Calculated properties

crystal & space group & system & functional & remark & result \\
\hline
AlBe$_8$Cu$_3$ & R3m & (0001) slab, slab: large & DFT-r2SCAN & - & adsorption energy of Cl by r2SCAN -1.90 eV; adsorption energy of OH by r2SCAN -2.29 eV; adsorption energy of Cl less that of OH by r2SCAN 0.39 eV \\
AlIn$_5$Rh$_3$Te & Fmm2 & (011) slab & DFT-PBEsol & - & surface energy 1.10 J/m2 \\
chalcopyrite ZnGeAs2 & I-42d & - & r2SCAN+rVV10 & - & net moment 0.00 μB/atom \\
In$_2$AgRh$_3$Mn$_2$ & Pmmn & (001) slab, slab: large & RPBE & - & adsorption energy of O by RPBE 0.76 eV; adsorption energy of CO by RPBE -0.75 eV; adsorption energy of O less that of CO by RPBE 1.51 eV \\
MoZn$_{16}$Si$_{15}$N$_{32}$ & P1 & - & r2SCANh & - & calculated band gap 2.26 eV \\
Li2Nb4O11 & C2/c & - & DFT-HSE06 & - & calculated least direct gap 4.37 eV \\
AlCuPt$_2$ & I4/mmm & - & DFT-r2SCAN & - & energy of formation -0.76 eV/atom \\
Ga$_2$Fe$_3$Cu$_3$Se$_8$ & P-4 & - & DFT-r2SCAN & - & volume 21.8 Å³/atom \\
AgBaF$_6$ & R-3m & - & DFT-r2SCAN & the magnetic order is undecided & net moment 0.12 μB/atom \\
Ga$_3$Mg$_2$Ag$_2$NaS$_8$ & Pc & - & DFT-HSE06 & - & calculated band gap 2.94 eV \\
MgAs$_2$O$_6$ & P4$_2$/mnm & ion: Cu, by: interstitial, directions: 1 & a learned potential (on structures that it relaxed and DFT didn't) & - & migration barrier for interstitial Cu along the easiest path, by a learned potential 0.84 eV \\
N$_2$H$_7$AgAl$_2$F$_8$ & P1 & - & DFT-r2SCAN & - & volume 9.7 Å³/atom \\